Computed values

wurtzite aluminium nitride (space group P63mc), silicon on the nitrogen site, charge state +1, 2 unpaired electrons, free-carrier scattering neglected, defect concentration 1 × 10²⁰ cm⁻³, directionally averaged by PBEsol (partly with r²SCAN force constants) + T-matrix and Boltzmann transport (remark: the same calculation in r2SCAN missed its lab check on dopants that give free carriers; the defect's scattering is probably a little low; leaves out scattering by the defect's spin or reorientation; from a small supercell, whose images affect the defect strongly; sensitive to a small gap between the defect's levels) => reduction of the lattice thermal conductivity at 300 K 78 %, added thermal resistivity at 300 K 11 m K/kW